Simulation summary

When the Be–Li complex (Be_Al–Li_Al) in wurtzite AlN (#186) (charge -1, spin 1, about C1 symmetry, nucleus: Al with 4 N at 1.88 to 1.89 Å, 1.89 Å from the atom with the most spin) is calculated with HSE, the quadrupole coupling constant CQ(²⁷Al) is -2.67 MHz, the quadrupolar asymmetry parameter ηQ is 0.46, the net unpaired spin inside the atomic Voronoi polyhedron is 0.001 electrons, the spin-up minus spin-down s occupation in the atom's PAW sphere is -0.003 electrons, the p-orbital spin population in the atom's PAW sphere is -0.005 electrons and the Nd↑ − Nd↓ in the atom's PAW sphere is 0.005 electrons. When the C–Zn complex (C_O–Zn_Al) in sapphire (Al2O3) (charge +2, spin 1/2, about C1 symmetry, nucleus: Al with 5 O at 1.84 to 1.99 Å and 1 C at 2.18 Å, 2.18 Å from the atom with the most spin) is calculated with r²SCAN on HSE06 geometries, the quadrupole coupling constant CQ(²⁷Al) is 4.96 MHz and the net unpaired spin inside the atomic Voronoi polyhedron is 0.025 electrons.